Computed values

## Ru$_2$TaHf [P4/mmm]
r²SCAN results
unsigned on-site spin magnetic moment (Ru, w/ SOC): 0.23 Bohr magnetons
total spin moment (SOC included): 0.38 μB per formula unit

## FeTa$_4$P [P4/mcc]
r²SCAN results
unsigned on-site spin magnetic moment (Fe, w/ SOC): 1.36 Bohr magnetons

## NpLiF$_6$ [Fm-3m]
r²SCAN results
unsigned on-site spin magnetic moment (Np, w/ SOC): 1.65 Bohr magnetons
total spin moment (SOC included): 1.88 μB per formula unit

## Al$_4$Ir$_5$Mn [P4/mmm]
r²SCAN results
unsigned on-site spin magnetic moment (Mn, w/ SOC): 3.92 Bohr magnetons

## GaMn$_6$HfGe$_5$ [P6mm]
r²SCAN results
unsigned on-site spin magnetic moment (Mn, w/ SOC): 2.45 Bohr magnetons

## PbRhCe [P-62m]
r²SCAN results
unsigned on-site spin magnetic moment (Ce, w/ SOC): 0.77 Bohr magnetons

## Cs4TlCa3Br12 [Im-3m]
r2SCAN+rVV10 results
unsigned on-site spin magnetic moment (Tl, w/ SOC): 0.27 Bohr magnetons

## PuMo2Si2C [P4/mmm]
r²SCAN results
unsigned on-site spin magnetic moment (Pu, w/ SOC): 4.43 Bohr magnetons

## UTlRbCl$_6$ [P-31c]
r2SCAN+U results
unsigned on-site spin magnetic moment (U, w/ SOC): 1.78 Bohr magnetons
total spin moment (SOC included): 1.90 μB per formula unit

## NiPbF$_6$ [R-3]
r2SCAN+U results
unsigned on-site spin magnetic moment (Ni, w/ SOC): 1.74 Bohr magnetons

## IrGdH$_3$ [Cmcm]
r²SCAN results
unsigned on-site spin magnetic moment (Gd, w/ SOC): 6.88 Bohr magnetons
total spin moment (SOC included): 7.08 μB per formula unit

## NpLiClF$_4$ [C2/m]
r2SCAN+U results
unsigned on-site spin magnetic moment (Np, w/ SOC): 2.41 Bohr magnetons
total spin moment (SOC included): 2.87 μB per formula unit

## Ti$_2$PaBa$_3$O$_9$ [P-3m1]
r²SCAN results
unsigned on-site spin magnetic moment (Ti, w/ SOC): 0.34 Bohr magnetons
total spin moment (SOC included): 0.99 μB per formula unit

## TaFeTe$_4$ [C2/m]
r2SCAN+rVV10 results
unsigned on-site spin magnetic moment (Fe, w/ SOC): 1.84 Bohr magnetons

## Ir$_3$Ce$_2$Ge$_5$ [Ibam]
r²SCAN results
unsigned on-site spin magnetic moment (Ce, w/ SOC): 0.82 Bohr magnetons

## PaPbCl$_6$ [P-31c]
r2SCAN+rVV10 results
unsigned on-site spin magnetic moment (Pa, w/ SOC): 0.86 Bohr magnetons
total spin moment (SOC included): 0.93 μB per formula unit

## Np$_3$Li$_4$S$_8$ [R-3m]
r²SCAN results
unsigned on-site spin magnetic moment (Np, w/ SOC): 2.75 Bohr magnetons

## CeCmPo$_6$ [Amm2]
r2SCAN+rVV10 results
unsigned on-site spin magnetic moment (Ce, w/ SOC): 1.00 Bohr magnetons
absolute local spin moment on curium including SOC: 6.77 Bohr magnetons

## NbTl$_2$Br$_4$F$_2$ [I4/mmm]
r2SCAN+rVV10 results
unsigned on-site spin magnetic moment (Nb, w/ SOC): 0.39 Bohr magnetons

## UY$_3$Na$_3$S$_8$ [R-3m]
r²SCAN results
unsigned on-site spin magnetic moment (U, w/ SOC): 1.77 Bohr magnetons

## NpK$_3$F$_6$ [P2$_1$/c]
r²SCAN results
unsigned on-site spin magnetic moment (Np, w/ SOC): 3.30 Bohr magnetons
total spin moment (SOC included): 3.88 μB per formula unit

## PaCeRb$_2$Te$_4$ [P2/m]
r2SCAN+rVV10 results
unsigned on-site spin magnetic moment (Ce, w/ SOC): 1.14 Bohr magnetons
unsigned on-site spin magnetic moment (Pa, w/ SOC): 1.37 Bohr magnetons
total spin moment (SOC included): 2.91 μB per formula unit

## Na3PuO4 [No. 65]
r²SCAN results
unsigned on-site spin magnetic moment (Pu, w/ SOC): 2.48 Bohr magnetons

## AuPtRb$_2$O$_4$ [Amm2]
r²SCAN results
unsigned on-site spin magnetic moment (Pt, w/ SOC): 0.31 Bohr magnetons